First-principles data

When the (111) surface plane of cubic elemental potassium in No. 229 (film thickness 16.6 Å) is calculated with revPBE, the E_surf is 0.25 J m-2. When K (bcc, Im-3m) is measured, the mean surface energy is 0.149 J/m².